When a surface Hf atom (bonded to 6 O, and to N of the adsorbate; 1.8 Å below the adsorbate-free surface's top heavy atom) beside the adsorbed product of the step O-Hf(NEtMe)3* → O-HfH(NEtMe)2* + MeN=CHMe (earlier: Hf(NEtMe)4 binds at O-H and loses NEtMe as HNEtMe) on monoclinic HfO2(-111) hydroxylated to 2.3 bridged and 2.3 terminal OH groups/nm² (coverage 0.76 × 10¹⁴ cm⁻²) is calculated with PBEsol ΔSCF on r2SCAN+rVV10 geometries (remark: its lab check passed, but had no case like this; the product may have lower forms; less sure for a transition metal in a compound), the XPS chemical shift of Hf 4f7/2 from the substrate component is 0.01 eV.